- 180° domain wall on the (010) plane of Pca2_1 Hf0.929Si0.071O2, opposite tetragonal pattern on the two sides, polar layers in registry, local Pbca structure, one random alloy configuration, 168-site supercell: r2SCAN on r2SCAN+rVV10 geometries (remark: not checked against measurements) domain wall energy 29 mJ/m²
- 180° domain wall parallel to (11-20) in AgI (wurtzite, P6_3mc), armchair inversion domain wall, biaxial strain of -3% normal to the polar axis: HSE06 on r2SCAN+rVV10 geometries (remark: not checked against measurements; the cell's two walls may interact; the functionals may have ended in unlike forms of the wall; a lower form on the path isn't counted) domain wall energy 69.4 mJ/m²